Computed values

Li3NbO4 (I-43m), Pb substituting for Li, 1 in 12 by PBEsol => substitution energy 5.80 eV
TaIr (Pmma), scandium incorporated on the tantalum sublattice (ScTa) (site 2 of 2), 1 out of 12 by PET-OMat-S (machine-learned potential) => substitution energy -0.24 eV
Sc3Cu2Ga3 (Cmcm), Ge substituting for Ga (10-fold site), 1 in 18 by LDA (remark: doubtful: it includes the strain energy of another functional's geometry) => substitution energy -0.33 eV
Th₅Pb₃ (P6₃/mcm), magnesium incorporated on the lead sublattice (MgPb), 1 out of 12 by r2SCAN => substitution energy 1.89 eV
TiCu₂Al (Fm-3m), silicon incorporated on the aluminum sublattice (SiAl), 1 out of 8 by r2SCAN => substitution energy 0.64 eV
delafossite copper indium oxide (R-3m), beryllium incorporated on the indium sublattice (BeIn), 1 out of 7 by PBEsol => substitution energy -0.15 eV
stannite Cu₂HgGeS₄ (I-42m), selenium incorporated on the sulfur sublattice (SeS), 1 out of 16 by r2SCAN => substitution energy 0.25 eV
Li₂PbSnS₂Se₂ (C2), arsenic incorporated on the sulfur sublattice (AsS), 1 out of 8 by HSE06 => substitution energy 2.28 eV
SrFe₂OSe₂ (Pmmn), phosphorus incorporated on the selenium sublattice (PSe), 1 out of 8 by BEEF-vdW (remark: not the ground state) => substitution energy 1.00 eV
Cu3Au-type VIr₃, sodium incorporated on the vanadium sublattice (Na_V), 1 out of 8 by r2SCAN => substitution energy 3.16 eV
Pt4S2Se3Te3, Bi substituting for Te (site 1 of 3) in a sheet, 1 in 6 by HSE06+D3(BJ) (remark: doubtful: it includes the strain energy of another functional's geometry) => substitution energy 0.20 eV
kesterite CZTS, nickel incorporated on the zinc sublattice (NiZn), 1 out of 4 by r²SCAN+rVV10 => substitution energy 1.21 eV
Ti₃GeN₂ (P6₃/mmc), arsenic incorporated on the nitrogen sublattice (AsN), 1 out of 16 by PBEsol => substitution energy 5.24 eV
antimony selenoiodide (P2₁/c), sulfur incorporated on the iodine sublattice (SI), 1 out of 12 by rev-vdW-DF2 => substitution energy 1.48 eV
SrMg₂Rh₂ (I4/mmm), aluminum incorporated on the magnesium sublattice (AlMg), 1 out of 10 by PET-MAD-S 1.6 (machine-learned potential) => substitution energy -1.22 eV
La3IrO7 (Cmcm), Ru substituting for Ir, 1 in 4 by SevenNet-0 (machine-learned potential) => substitution energy -0.73 eV